Computed values

tetragonal AgIn4AlTe8 [P-42m]
functional: r2SCAN+rVV10
electron effective mass: 0.18 m_e

orthorhombic CaAuZn2 [Cmcm]
functional: r²SCAN
nearest neighbours (Zn–Zn): 2.51 Å
nearest neighbours (Au–Zn): 2.59 Å
nearest neighbours (Ca–Zn): 3.09 Å
nearest neighbours (Ca–Au): 3.11 Å

Ca4NpN4 [C2/m]
functional: r2SCAN shifted to the HSE06 gap
calculated onset above band gap: 0.12 eV
onset of direct absorption at 10 per μm: 1.37 eV
direct absorption at 589 nm: 18 per μm
efficiency of an ideal solar cell 0.5 μm thick by direct absorption: 28.9 %

triclinic FeGe4P4 [P1]
functional: r²SCAN
mean Bader charge (Fe): 0.26 e
mean Bader charge (Ge): 0.54 e
mean Bader charge (P): -0.60 e